First-principles data

Pb2SnSe2Te [P-3m1], Cl substituting for Te, 1 in 4 by mBEEF → substitution energy -0.55 eV
Al₈Pt₂₃Sn [P4/mmm] by HSE06 → density of states within about 0.4 eV of the Fermi level 0.344 states/eV per atom
ordered Mg₀.₅Cd₀.₅S, (010) slab, thickness ~13 Å, Zn replacing the outermost Mg atoms by PBEsol → mean distance to the nearest neighbour 2.545 Å, height between the outermost atoms 10.66 Å, distance from a replaced site to the nearest atom of the rest of the film 2.376 Å
MgTi2Mo, (110) film, about 9 Å thick (on the ordered crystal's own axes), with Cd for the outermost Mg by PBEsol → work function 4.43 eV
F₄Tl₂Zn(100) [I4/mmm], 10.3-Å-thick slab by HISS → computed smallest direct gap 4.787 eV
Cu2CdGeTe4 [I-42m], Lu substituting for Cd, 1 in 4 by MS-B86bl (remark: doubtful) → net spin moment of the cell 0.498 μB, largest spin moment on one atom 0.055 μB
Co₂Ni₂Pd [I4/mmm] by PET-OMat-S (machine-learned potential) → volume 11.8 Å³/atom
GaPt₁₂Y₃ [P4/mmm], neutral point defect V_Pt (site 3 of 5), 32-site supercell, all Δμ = 0 relative to the elemental phases by PET-OMat-S (machine-learned potential) → defect formation energy 1.67 eV